Compound & Symmetry & Case & Method & Remark & Result \\
\hline
Ni$_3$Pt$_4$Ta$_2$ & C2/m & (001) face, 15.1 Å slab & HSE06 & - & density of states within about 0.2 eV of the Fermi level 0.465 states/eV per atom \\
CoGdSi$_3$ & I4mm & (100) face, 4.0 Å slab & PBEsol+SOC & - & density of states within about 0.2 eV of the Fermi level 0.850 states/eV per atom; largest spin moment on one atom 6.725 μB; largest orbital moment on one atom, in size 0.079 μB \\
ZrIn3 & I4/mmm & - & PBEsol & - & density of states within about 0.2 eV of the Fermi level 0.355 states/eV per atom; mean Fermi velocity 6.296 10⁵ m/s \\
Pu2Pt & Pnma & (010) surface, 8.2 Å film & PBEsol & - & density of states within about 0.2 eV of the Fermi level 4.909 states/eV per atom; spin polarisation near the Fermi level 86.55 %; largest spin moment on one atom 5.109 μB \\
WMo & Amm2 & (010) surface, 6.7 Å film & r2SCAN+SOC & doubtful & density of states within about 0.2 eV of the Fermi level 0.913 states/eV per atom \\
InIrO$_4$ & P2/c & (001) face, 5.3 Å slab & LDA (VWN) & - & density of states within about 0.2 eV of the Fermi level 0.652 states/eV per atom \\
Sc2Ir3Zn & P-3m1 & (10-10) surface, 11.5 Å film & EV93 & - & density of states within about 0.2 eV of the Fermi level 0.501 states/eV per atom \\
ordered MgZr$_{0.5}$Ti$_{0.5}$ & P4mm & (110) face, 10.5 Å slab & r2SCAN+D3(BJ) & - & density of states within about 0.2 eV of the Fermi level 1.110 states/eV per atom \\
PtAgCu2 & P4/mmm & (110) surface, 5.9 Å film & HSE06 & doubtful & density of states within about 0.2 eV of the Fermi level 0.272 states/eV per atom \\
PdMn$_2$Hf$_3$ & P4/mmm & (110) face, 9.0 Å slab & r²SCAN & - & density of states within about 0.2 eV of the Fermi level 0.715 states/eV per atom; spin polarisation near the Fermi level -10.52 %; largest spin moment on one atom 3.482 μB \\
SnAlS$_2$ & R$\bar{3}$m & (11$\bar{2}$0) face, 6.9 Å slab & BLYP & - & density of states within about 0.2 eV of the Fermi level 0.216 states/eV per atom \\
Co$_3$Ti & P6$_3$/mmc & (0001) face, 6.2 Å slab & PBEsol+SOC & - & density of states within about 0.2 eV of the Fermi level 1.158 states/eV per atom; largest spin moment on one atom 1.235 μB; largest orbital moment on one atom, in size 0.063 μB \\
RhV & P4/mmm & - & PBEsol & - & density of states within about 0.2 eV of the Fermi level 1.064 states/eV per atom; mean Fermi velocity 4.492 10⁵ m/s \\
AuAg3 & C2/m & (010) surface, 7.2 Å film & LDA & - & density of states within about 0.2 eV of the Fermi level 0.283 states/eV per atom \\
NbTaSc$_2$Ge$_2$ & P$\bar{4}$m2 & (001) face, 14.7 Å slab & HSE06 & - & density of states within about 0.2 eV of the Fermi level 0.721 states/eV per atom \\
Sn$_2$Co$_4$ScGe$_4$ & I$\bar{4}$2m & (001) face, 8.3 Å slab & r²SCAN & - & density of states within about 0.2 eV of the Fermi level 0.533 states/eV per atom \\
VTa$_8$ & I4/mmm & - & optB88-vdW & - & density of states within about 0.2 eV of the Fermi level 1.412 states/eV per atom \\
Ni$_3$Fe$_2$Mn & Amm2 & (010) face, 3.4 Å slab & BEEF-vdW & - & density of states within about 0.2 eV of the Fermi level 1.024 states/eV per atom; spin polarisation near the Fermi level -65.44 %; largest spin moment on one atom 3.842 μB \\
Ga3AlP2Sb2 & R3m & - & LDA & - & density of states within about 0.2 eV of the Fermi level 0.042 states/eV per atom \\
IrSn4 & - & (100) film, about 13 Å thick & MVS & doubtful & density of states within about 0.2 eV of the Fermi level 0.429 states/eV per atom \\
Al$_5$CuPtCo & - & (110)-cut slab, ~8 Å thick & HSE06 & - & density of states within about 0.2 eV of the Fermi level 0.288 states/eV per atom; spin polarisation near the Fermi level -3.07 %; largest spin moment on one atom 1.467 μB \\
GaY$_6$As$_2$ & P$\bar{6}$2m & (10$\bar{1}$0) face, 6.8 Å slab & HSE06 & - & density of states within about 0.2 eV of the Fermi level 0.718 states/eV per atom \\
Zn$_3$Pd$_2$Sr$_2$ & C2/m & (010) face, 10.3 Å slab & r²SCAN & - & density of states within about 0.2 eV of the Fermi level 0.421 states/eV per atom \\
VSb$_3$Se$_8$ & R$\bar{3}$m & two-dimensional (2D) nanosheet, 2-layer slab & HSE06+D3(BJ) & doubtful & density of states within about 0.2 eV of the Fermi level 0.115 states/eV per atom; spin polarisation near the Fermi level -98.12 % \\
Cr$_4$Mo$_2$V$_3$ & P$\bar{3}$m1 & (10$\bar{1}$0) face, 14.4 Å slab & r²SCAN & - & density of states within about 0.2 eV of the Fermi level 0.752 states/eV per atom \\
AlCo$_2$W & P4/mmm & (110) face, 5.7 Å slab & PBEsol & - & density of states within about 0.2 eV of the Fermi level 0.905 states/eV per atom \\
Co$_2$La$_2$Mg & C2/m & (100) face, 8.7 Å slab & rMS-RPBEl & - & density of states within about 0.2 eV of the Fermi level 0.769 states/eV per atom \\
(11$\bar{2}$0) trigonal UCu$_{2}$P$_{2}$ surface & P$\bar{3}$m1 & 7.7 Å thick & PBEsol+D3(BJ)-ATM & - & density of states within about 0.2 eV of the Fermi level 0.982 states/eV per atom; spin polarisation near the Fermi level 98.54 %; largest spin moment on one atom 1.989 μB \\
Zr$_4$Sb$_2$AsP & P$\bar{3}$m1 & (11$\bar{2}$0) face, 7.7 Å slab & PBEsol & - & density of states within about 0.2 eV of the Fermi level 0.619 states/eV per atom \\
Ga$_2$Ca$_2$Sr & P4/mbm & (100) face, 12.3 Å slab & PBEsol & doubtful & density of states within about 0.2 eV of the Fermi level 0.873 states/eV per atom \\
La3GeS2 & Immm & - & HSE06 & - & density of states within about 0.2 eV of the Fermi level 0.269 states/eV per atom \\
W$_4$Ti$_3$ & R$\bar{3}$m & - & LDA & - & density of states within about 0.2 eV of the Fermi level 1.163 states/eV per atom \\